formula	symmetry	system	theory	remark	result
Ba3ZnOs2O9	P63/mmc	-	r²SCAN	-	net magnetic moment μ 0.00 μB/atom
Nb3SBrCl6	P3m1	-	r2SCAN+rVV10	-	shortest Nb–S distance 2.39 Å; shortest Nb–Cl distance 2.41 Å; shortest Nb–Br distance 2.78 Å
Dy3BiO7	Cmcm	-	r2SCAN shifted to the HSE06 gap	4f levels left out	direct absorption edge (α = 1 μm⁻¹) 3.06 eV; calculated optical absorption onset relative to E_g 0.32 eV; direct absorption edge (α = 10 μm⁻¹) 3.77 eV; 589 nm absorption coefficient due to k-conserving transitions 0.00 per μm; ideal solar cell efficiency for a 0.5 μm thick absorber with direct absorption only 3.4 %
HfMn2Ge2	I4/mmm	-	r²SCAN	-	spontaneous magnetization 0.74 T; spin polarization at the Fermi level 6 %
Ba2BiMgSe5	Cmc21	-	r2SCAN+rVV10	-	band center ε_4p − E_F of occupied Se states -1.45 eV
ordered BaZr0.25Ti0.75O3	I4mm	-	r²SCAN	-	electric field gradient V_zz at Ba 2.67 ×10²¹ V/m²; Ba quadrupolar asymmetry parameter η_Q 0.75; size of the Ba NMR quadrupolar coupling C_Q 15.2 MHz; highest ν_NQR(Ba) 8.30 MHz; electric field gradient V_zz at Zr 2.35 ×10²¹ V/m²; Zr quadrupolar asymmetry parameter η_Q 0.00
Ca3LaAl8	P3m1	-	r²SCAN	-	L* 82; a* (CIELAB colour) 1; color parameter b* 0.00; CIELAB chroma 1
TiRuO4	Cmmm	-	r²SCAN	-	ρ × λ (worst axis) 501 ×10⁻¹⁶ Ω m²
ScZrPdZn	P4mm	-	r²SCAN	-	enthalpy of formation -0.56 eV per atom
La2YCu6	P6/mmm	-	r²SCAN	-	nearest-neighbour Cu–Cu distance 2.44 Å; shortest Y–Cu distance 3.08 Å; shortest La–Cu distance 3.11 Å
SrTi(BO3)2	R-3	-	r²SCAN	-	size of the Ti NMR quadrupolar coupling C_Q 0.128 MHz; highest ν_NQR(Ti) 0.027 MHz; electric field gradient V_zz at B 2.74 ×10²¹ V/m²; B quadrupolar asymmetry parameter η_Q 0.00; size of the B NMR quadrupolar coupling C_Q 2.68 MHz; highest ν_NQR(B) 1.34 MHz
Mn3Ru	Cmcm	-	r²SCAN	-	unscreened plasma frequency 3.55 eV; RMS Fermi velocity 3.33 ×10⁵ m/s; figure of merit ρ_0λ 14.0 ×10⁻¹⁶ Ω m²; smallest principal plasma frequency 3.34 eV; maximum plasma energy ħω_p 3.88 eV; resistivity scaling figure of merit ρλ for the best axis 11.7 ×10⁻¹⁶ Ω m²
ZrCo3B2	P6/mmm	-	r²SCAN	-	L* 79; a* (CIELAB colour) 2; color parameter b* 3; CIELAB chroma 4
Cu2In2Hf3Se8	C2/m	-	r2SCAN shifted to the HSE06 gap	-	calculated optical absorption onset relative to E_g 0.19 eV; direct absorption edge (α = 10 μm⁻¹) 2.39 eV; 589 nm absorption coefficient due to k-conserving transitions 7.6 per μm; ideal solar cell efficiency for a 0.5 μm thick absorber with direct absorption only 27.7 %
BaMgAgZn2	Imm2	-	r²SCAN	-	nearest-neighbour Zn–Zn distance 2.69 Å; shortest Mg–Zn distance 2.75 Å; shortest Mg–Ag distance 2.76 Å; shortest Ba–Ag distance 3.45 Å
Rb3TlU2Te6	C2/m	-	r2SCAN+rVV10 shifted to the HSE06 gap	-	calculated optical absorption onset relative to E_g 0.11 eV; direct absorption edge (α = 10 μm⁻¹) 2.27 eV; 589 nm absorption coefficient due to k-conserving transitions 8.8 per μm; ideal solar cell efficiency for a 0.5 μm thick absorber with direct absorption only 29.6 %
La5CuGa4	P4/mmm	-	r²SCAN	-	enthalpy of formation -0.51 eV per atom
LaNb2O6	C2/m	-	r²SCAN	-	volume-normalized absorption cross section of a small nanosphere in water (400–700 nm) 5.2 μm²/μm³; volume-normalized absorption cross section of a small nanosphere in water (700–1350 nm) 15 μm²/μm³
AgGaSe2	P-4m2	-	r2SCAN+rVV10	-	electric field gradient V_zz at Se -24.4 ×10²¹ V/m²; Se quadrupolar asymmetry parameter η_Q 0.53
PtIBr3	Cc	-	r2SCAN+rVV10	-	average QTAIM charge of Pt 0.52 e; average QTAIM charge of I 0.00 e; average QTAIM charge of Br -0.17 e
MnV2TeO7	P-1	-	r2SCAN+U	-	n(Mn 3d) per atom summed over filled states 5.1; Mn 3d-band center vs. VBM (occupied states) -2.88 eV; n(V 3d) per atom summed over filled states 3.0; V 3d-band center vs. VBM (occupied states) -3.56 eV; n(Te 5s) per atom summed over filled states 1.4; Te 5s-band center vs. VBM (occupied states) -9.64 eV
Cs2CuPdCl6	I4/mmm	-	r2SCAN+U+rVV10	-	net magnetic moment μ 0.00 μB/atom
LaAgSb	P6_3/mmc	Sb-121 Mossbauer data	r2SCAN+rVV10	-	isomer shift at Sb nuclei (InSb standard) 1.44 mm/s; quadrupolar coupling constant at the Sb nucleus 3.73 mm/s; electric field gradient V_zz at Sb -8.51 ×10²¹ V/m²; Sb quadrupolar asymmetry parameter η_Q 0.00
La2MgPt4Sn3	P-4m2	-	r²SCAN	-	calculated energy band gap 0.00 eV